DFT results

a free-standing (010) slab of polar orthorhombic (Pca21) Hf0.5Zr0.5O2 with 2 cation layers (polar axis ∥ c, Hf–Zr alternating planes, relaxed in-plane lattice, as-cut surface areas, bare) was studied in PBEsol on r2SCAN+rVV10 geometries (remark: not checked against measurements; the film left that phase as it relaxed, and what it became depends on the search), where its surface excess energy per unit area relative to the parent crystal, averaged over both sides equals 0.732 J/m² and its E_rel (reference: bulk monoclinic P21/c) equals 662.2 meV per cation.
Within PBEsol on r2SCAN+rVV10 geometries, a substrate-free ZrO2 film 8 cation layers thick, cut parallel to the (110) plane of the cubic Fm-3m crystal (3 H2O(ads) per side per cell, cell area 36 Å²) (remark: not checked against measurements; the film left that phase as it relaxed, and what it became depends on the search) is found to have a slab energy in excess of the bulk crystal and free H2O at 0 K, divided by the total area of both surfaces of -0.632 J/m² and a formation energy relative to monoclinic P21/c bulk and gas-phase H2O at 0 K of -36.8 meV per cation.
the 6-cation-layer free-standing (0001) slab of hexagonal wurtzite ZnO (P63mc) ((2×2) cell, NH2⁻(ads) on the (+) face, H⁺(ads) on the (−) face, 4 of each per 36 Å²) was studied in r2SCAN+rVV10 (remark: not checked against measurements; includes the effect of the field from its faces' net charge), where its slab energy in excess of the bulk crystal and free NH3 at 0 K, divided by the total area of both surfaces equals 1.132 J/m² and its E − E(bulk P63mc wurtzite + free NH3) at 0 K equals 212.9 meV per cation.